DFT results

Compound; Space group; Method; Result; measured
tetragonal BaC2; I4/mmm; r²SCAN+rVV10; "density 3.92 g/cm³; cohesive energy 5.96 eV/atom"; density = 3.9 g/cm³ (X-ray density)
AgF2; Cmce; r²SCAN; "density 5.79 g/cm³; energy above competing phases -63 meV/atom; cohesive energy 2.87 eV/atom"; AgF2 (orthorhombic, Pbca): density = 5.942 g/cm³
AsLaZr; I4/mmm, No. 139; r²SCAN; "shear modulus 41 GPa; Young's modulus 105 GPa"; -
AlHSe; Pnma, No. 62; r²SCAN+rVV10; volume 18.2 Å³/atom; -